Simulation summary

crystal  symmetry  system  theory  remark  result
L10 NiFe  P4/mmm  +3% biaxial strain in the (100) plane, other dimensions held  SevenNet-l3i5 (machine-learned potential)  -  E(ε) − E(0) 31.25 meV per atom; direction-averaged in-plane stress σip (positive for tension) 13.86 GPa
Ca1 Ga2  P6/mmm  initial symmetry P6/mmm  LDA  doubtful: it includes the strain energy of another functional's geometry  total energy with respect to the R-3m structure -171.4 meV per atom
Pt6GeSi2  P31m  -  r2SCAN+rVV10  -  atomic volume 15.0 A^3/atom
Ca5 Ni2 Sb6  Pbam  -  PBE  -  atomic volume 28.2 A^3/atom